Crystal, System, Method, Remark, Result
a-InZnO (In:Zn = 2:1), "O atom (bonded to 3 In and 1 Zn; 3.49 Å from the defect) at interstitial H (charge +1; as a hydroxyl; nearest metals Zn at 2.4 Å, Zn at 2.6 Å, In at 2.7 Å, In at 2.9 Å and In at 2.9 Å)", LAK on r2SCAN geometries, such values missed their lab check; a learned potential made the glass, ¹⁷O C_Q 1.03 MHz
clean Si(001)-(2×1) with the top three layers replaced by Ge, "reaction SiH4(g) → SiH3* + H* (dissociative adsorption) at the two atoms of one dimer (bare Ge and bare Ge), 2.36 nm² cell", transition-state theory on HSE06-D3(BJ)//r2SCAN+rVV10, r2SCAN+rVV10 missed its lab check on barriers, "decadic logarithm of the rate per available site in 1/s, from the gas phase over the barrier, at 1 Torr and 400 °C 1.1; decadic logarithm of the rate per available site in 1/s, from the gas phase over the barrier, at 1 Torr and 600 °C 1.7; decadic logarithm of the rate per available site in 1/s, from the gas phase over the barrier, at 1 Torr and 800 °C 2.2; decadic logarithm of the rate per available site in 1/s, from the gas phase over the barrier, at 1 Torr and 1000 °C 2.5; common logarithm of the rate constant in s⁻¹ for the adsorbed reactant to cross the barrier at 400 °C 6.4; common logarithm of the rate constant in s⁻¹ for the adsorbed reactant to cross the barrier at 600 °C 7.7"